HSE06 hybrid DFT predicts that NaSbTeS (R3m) has a computed band gap of 1.61 eV. r2SCAN meta-GGA gives Rh6IrPd (C2/m) a cell volume per atom of 13.9 A^3/atom. r2SCAN meta-GGA gives tetragonal ZnSeO₄ (I4̄, no. 82) an in-plane (ab) electron effective mass of 0.60 m₀ and a m_e*[001] of 0.53 m₀. r2SCAN meta-GGA predicts that the 155Gd Mössbauer spectrum of orthorhombic GdSi₃N₅ (P2₁2₁2₁, no. 19) has a Gd Mössbauer isomer shift with respect to a source in SmPd₃ of 0.58 mm/s, a signed quadrupole coupling constant (QCC) of Gd of -8.52 mm/s, an electric field gradient V_zz at Gd of -19.3 ×10²¹ V/m² and a Gd-site field-gradient asymmetry parameter of 0.96.